DFT results

bare (110) face of tungsten, reaction [C2H3O2]* + WF6 → F* + [C2H3O2]WF5* at a full inhibitor layer of acetic acid (bound by AcOH → C2H3O2* + ½ H2; 7.4 per nm²), 1.48 nm² slab cell, gas phase at 10 Pa | transition-state theory on r²SCAN+rVV10 (remark: not checked against measurements; a higher saddle may lie on the way; its electronic state is in doubt; the adsorbed precursor is ionized, so this holds only at about one per cell; with estimated vibrations) | log10 of the prefactor of the reaction from the adsorbed state in s⁻¹ at 400 °C 11.0 | log k (base 10, k in s⁻¹) for the surface reaction from the adsorbed state at 400 °C -11.6
clean (100)-oriented TiN surface, reaction Mo(cht)(CO)3 → C10H7MoO3* + H* (by C-H scission, on the surface's metal atoms; Mo(cht)(CO)3 = tricarbonyl(cycloheptatriene)molybdenum) at a full inhibitor layer of bis(dimethylamino)dimethylsilane (bound by SiMe2(NMe2)2 → SiC4H12N* + C2H6N*; 1.1 per nm²), 1.78 nm² slab cell, gas phase at 10 Pa | transition-state theory on r²SCAN+rVV10 (remark: not checked against measurements; with estimated vibrations) | log10 of the prefactor of the reaction from the adsorbed state in s⁻¹ at 250 °C 13.1
amorphous SiO2 with 4.1 OH per nm², carrying the product of O-H* + Mo(MeCp)(CO)2(NO) → O-Mo(CO)2(NO)* + MeCpH, reaction Mo(CO)2(NO)* + H2 → MoH(CO)2(NO)* + H* (with that H on an atom that held the fragment), 1.45 nm² slab cell, gas phase at 10 Pa | transition-state theory on r²SCAN+rVV10 (remark: not checked against measurements; one patch of a glass that a learned potential made; the slab has a lower form; with estimated vibrations) | log10 of the prefactor of the reaction from the adsorbed state in s⁻¹ at 250 °C 13.2 | log k (base 10, k in s⁻¹) for the surface reaction from the adsorbed state at 250 °C 4.2
amorphous HfO2 with 6.7 OH per nm², reaction O-H* + HfCl4 → O-HfCl3* + HCl at a full inhibitor layer of 1,2,4-triazole (bound by triazole + OH* → C2H2N3* + H2O; 4.2 per nm²), 1.19 nm² cell, gas at 10 Pa | transition-state theory on r²SCAN+rVV10 (remark: not checked against measurements; from a constrained structure, not a true saddle; one patch of a glass that a learned potential made; with estimated vibrations) | log10 of the prefactor of the reaction from the adsorbed state in s⁻¹ at 250 °C 13.1 | log k (base 10, k in s⁻¹) for the surface reaction from the adsorbed state at 250 °C -13.3
bare Cu(111), reaction [C4H10O3Si]H* + Ru(EtCp)2 → [C4H10O3Si]Ru(EtCp)* + EtCpH (Ru(EtCp)2 = bis(ethylcyclopentadienyl)ruthenium) at a full inhibitor layer of butyltrihydroxysilane (bound by Si(nBu)(OH)3 → SiC4H11O3* + ½ H2; 5.4 per nm²), less one molecule per cell,, 1.48 nm² cell, gas at 10 Pa | transition-state theory on r²SCAN+rVV10 (remark: not checked against measurements; from a constrained structure, not a true saddle; the reference layer relaxed to a lower form; with estimated vibrations) | log10 of the prefactor of the reaction from the adsorbed state in s⁻¹ at 250 °C 13.9 | log k (base 10, k in s⁻¹) for the surface reaction from the adsorbed state at 250 °C -29.9
amorphous Si3N4 with 4.3 NH2 and 4.3 NH per nm², carrying the product of CoCp(CO)2 → Co(C5H5)(CO)* + CO, reaction Co(C5H5)(CO)* + H2 → CoH(C5H5)(CO)* + H* (with that H on an atom that held the fragment), 1.16 nm² cell, gas at 10 Pa | transition-state theory on r²SCAN+rVV10 (remark: not checked against measurements; a spin crossing wasn't calculated; from a constrained structure, not a true saddle; its edge-sharing tetrahedra may be unusually reactive; its electronic state is in doubt; one patch of a glass that a learned potential made; the precursor's own reaction is doubtful; the slab has a lower form; with estimated vibrations) | log10 of the prefactor of the reaction from the adsorbed state in s⁻¹ at 250 °C 12.5 | log k (base 10, k in s⁻¹) for the surface reaction from the adsorbed state at 250 °C 8.6